Simulation summary

At the HSE06 level, a Fe_i center in ZnO (q = +3, 5 unpaired spins) shows a minimum iron–zinc separation r_min of 2.61 Å and a bond-stretching force constant k between Fe and its nearest Zn neighbor of 4.7 eV/Å².